Q: What does derived from r²SCAN and from AFQMC on cohesion (with the RPA's size correction) give for magnesium germanium diarsenide in I4̄2d, no. 122?
A: The cohesive energy by AFQMC per volume is 0.1306 eV/Å³.

Q: What does derived from r²SCAN and from AFQMC on cohesion (with the RPA's size correction) give for chalcopyrite-type LiPN₂?
A: The cohesive energy by AFQMC per volume is 0.4997 eV/Å³.

Q: What does derived from r²SCAN and from AFQMC on cohesion (with the RPA's size correction) give for NaBeP in P63/mmc?
A: The cohesive energy by AFQMC per volume is 0.1924 eV/Å³.

Q: What does derived from r²SCAN and from AFQMC on cohesion (with the RPA's size correction) give for alpha-trilithium nitride?
A: The cohesive energy by AFQMC per volume is 0.265 eV/Å³.

Task: estimate the derived from r²SCAN and from AFQMC on cohesion (with the RPA's size correction) result for SrGeTeO₆ in P312, no. 149.
Answer: cohesive energy by AFQMC per volume 0.3498 eV/Å³

Task: estimate the derived from r²SCAN and from AFQMC on cohesion (with the RPA's size correction) result for LiAlSe2 in Pna21.
Answer: cohesive energy by AFQMC per volume 0.1681 eV/Å³

Task: estimate the derived from r²SCAN and from AFQMC on cohesion (with the RPA's size correction) result for β-dimagnesium diphosphate in C2/m, no. 12.
Answer: cohesive energy by AFQMC per volume 0.5129 eV/Å³

Q: What does derived from r²SCAN and from AFQMC on cohesion (with the RPA's size correction) give for thortveitite (scandium pyrosilicate)?
A: The cohesive energy by AFQMC per volume is 0.5926 eV/Å³.

Task: estimate the derived from r²SCAN and from AFQMC on cohesion (with the RPA's size correction) result for Rb₂Mg₂S₃ in C2/m, no. 12.
Answer: cohesive energy by AFQMC per volume 0.1279 eV/Å³

Q: What does derived from r²SCAN and from AFQMC on cohesion (with the RPA's size correction) give for LiAlGeS4 in I-4?
A: The cohesive energy by AFQMC per volume is 0.1903 eV/Å³.

Task: estimate the derived from r²SCAN and from AFQMC on cohesion (with the RPA's size correction) result for magnesium tetraboride in Pnma, no. 62.
Answer: cohesive energy by AFQMC per volume 0.591 eV/Å³

Task: estimate the derived from r²SCAN and from AFQMC on cohesion (with the RPA's size correction) result for AlSiCN in P3m1, no. 156.
Answer: cohesive energy by AFQMC per volume 0.59 eV/Å³

Task: estimate the derived from r²SCAN and from AFQMC on cohesion (with the RPA's size correction) result for Sr₂PtO₃ in Immm, no. 71.
Answer: cohesive energy by AFQMC per volume 0.339 eV/Å³

Task: estimate the derived from r²SCAN and from AFQMC on cohesion (with the RPA's size correction) result for calcium carbodiimide in R3̄m, no. 166.
Answer: cohesive energy by AFQMC per volume 0.394 eV/Å³

Q: What does derived from r²SCAN and from AFQMC on cohesion (with the RPA's size correction) give for LiCaP in Pnma, no. 62?
A: The cohesive energy by AFQMC per volume is 0.1833 eV/Å³.

Q: What does derived from r²SCAN and from AFQMC on cohesion (with the RPA's size correction) give for Na₂Pb₂Ge₂O₇ in P3̄, no. 147?
A: The cohesive energy by AFQMC per volume is 0.2973 eV/Å³.